Simulation summary

AlN(0001), with NH2 on three in four of the top Al atoms and NH3 on the rest, (2,4-dimethylpentadienyl)(ethylcyclopentadienyl)ruthenium adsorbed, 1.00 nm² cell, gas at 10 Pa by transition-state theory on r2SCAN+rVV10 (remark: not checked against measurements; crowded by its periodic images; the polar slab has an unscreened field) → log10 of the equilibrium fractional coverage by the intact molecule, ignoring reactions (250 °C) -7.0
bare Cu(111) slab, 1,2-ethanedithiol adsorbed, at a gas pressure of 10 Pa, in a 0.88 nm² simulation cell by transition-state theory on r2SCAN+rVV10 → log10 of the equilibrium fractional coverage by the intact molecule, ignoring reactions (250 °C) -1.8
bare Ru(0001), (tert-butylimido)tris(dimethylamido)tantalum adsorbed on a full inhibitor layer of (dimethylamino)trimethylsilane (bound by SiMe3(NMe2) → SiC5H14N* + ½ H2; 1.9 per nm²), 1.57 nm² cell, gas at 10 Pa by transition-state theory on r2SCAN+rVV10 (remark: not checked against measurements; with estimated vibrations) → log10 of the equilibrium fractional coverage by the intact molecule, ignoring reactions (250 °C) -13.6
non-crystalline HfO$_{2}$ with 6.7 surface OH groups per square nanometer, H2 adsorbed on a full inhibitor layer of butylphosphonic acid (bound by BuPO3H2 + OH* → PC4H10O3* + H2O; 3.3 per nm²), at a gas pressure of 10 Pa, in a 1.19 nm² simulation cell by transition-state theory on rev-vdW-DF2//r2SCAN+rVV10 (remark: r2SCAN+rVV10 missed its lab check on layers' densities and losses; one patch of a glass that a learned potential made) → log10 of the equilibrium fractional coverage by the intact molecule, ignoring reactions (250 °C) -6.5
amorphous Al2O3 with 7.2 OH per nm², HfCl4 adsorbed on a full inhibitor layer of (dimethylamino)trimethylsilane (bound by SiMe3(NMe2) + H* → SiC3H9* + C2H7N; 2.7 per nm²), 1.11 nm² cell, gas at 10 Pa by transition-state theory on rev-vdW-DF2//r2SCAN+rVV10 (remark: not checked against measurements; one patch of a glass that a learned potential made; the slab has a lower form; with estimated vibrations) → log10 of the equilibrium fractional coverage by the intact molecule, ignoring reactions (250 °C) -9.7
non-crystalline Ta$_{2}$O$_{5}$ with 4.7 surface OH groups per square nanometer, tricarbonyl(trimethylenemethane)ruthenium adsorbed on a full inhibitor layer of butanethiol (bound by BuSH + OH* → C4H9S* + H2O; 3.1 per nm²), at a gas pressure of 10 Pa, in a 1.27 nm² simulation cell by transition-state theory on HSE06-D3(BJ)//r2SCAN+rVV10 (remark: not checked against measurements; one patch of a glass that a learned potential made; the slab has a lower form; with estimated vibrations) → log10 of the equilibrium fractional coverage by the intact molecule, ignoring reactions (250 °C) -7.9
β-Si3N4(0001) with 6.0 OH and 6.0 NH per nm², carrying the product of O-H* + MoO2Br2 → O-MoO2Br* + HBr, H2 adsorbed, at a gas pressure of 10 Pa, in a 1.50 nm² simulation cell by transition-state theory on ωB97M-V//r2SCAN+rVV10 (remark: not checked against measurements; the reference surface relaxed to a lower form; the slab has a lower form) → log10 of the equilibrium fractional coverage by the intact molecule, ignoring reactions (250 °C) -7.8
bare TiN(100), MoCl5 adsorbed on a full inhibitor layer of 1,2,4-triazole (bound by triazole → C2H2N3* + ½ H2; 5.6 per nm²), less one molecule per cell,, 1.78 nm² cell, gas at 10 Pa by transition-state theory on rev-vdW-DF2//r2SCAN+rVV10 (remark: not checked against measurements; with estimated vibrations) → log10 of the equilibrium fractional coverage by the intact molecule, ignoring reactions (400 °C) -5.8